crystal	case	method	remark	lowest-energy charge state with the Fermi level at the Si₀.₇₅Ge₀.₂₅ valence band edge [e]	stable charge state for the Fermi level at the Si₀.₇₅Ge₀.₂₅ conduction band minimum [e]
boron on the silicon site near the interface of HfO₂/SiO₂ on Si₀.₇₅Ge₀.₂₅(001) strained to silicon	0.0 Å into the Si0.75Ge0.25 from interface 1, the upper (001) face of Si0.75Ge0.25 against SiO2	HISS	one site in one model; shallow levels aren't counted	0.00	-1